DFT results

- monoclinic HfO2, Pd atom occupying a Hf lattice site, charge -3, spin 1/2, about C1 symmetry, nucleus: Pd with 4 O at 2.09 to 2.26 Å, part of the defect and with the most spin: r²SCAN on HSE06 geometries (remark: transition-metal guests' couplings missed their lab check; the orbital term is left out, and may be large) isotropic hyperfine constant a_iso of palladium-105 171 MHz, anisotropic hyperfine parameter b for ¹⁰⁵Pd (A∥ = a + 2b) 40.4 MHz